First-principles data

r2SCAN+rVV10 predicts that the (0001) surface of MoTe2 (space group P63/mmc) (2H polytype, 28.4 Å slab, relaxed in the 1×1 cell, cut between atomic planes 3.52 Å apart, with Te outermost on both sides, for the Mo atom 1.79 Å below the outermost atom) has an out-of-plane displacement Δz from the bulk site (positive outward) of 0.01 Å, a lateral displacement relative to the bulk-terminated position of 0.00 Å, a partial charge from Bader analysis of 0.64 e and a minimum Mo-Te distance of 2.723 Å.
PBEsol gives the close-packed steps (A and B in turn) on the (0001) surface of Ti (space group P63/mmc) (unreconstructed, one layer high, from the vicinal (01-14) surface with terraces 5.0 Å wide, with two sorts of step in turn, for the Ti atom with 9 neighbours within 3.41 Å) an outward displacement from the bulk position normal to the vicinal surface of 0.04 Å, an average relative bond-length change Δd/d_bulk of -0.8 % and an εd − EF (occupied states only) of -1.08 eV.